First-principles data

According to PBE+D4, KLaBi [I4/mmm] has a near-Fermi-level density of states (DOS, window half-width ≈ 0.2 eV) of 0.668 states/eV per atom.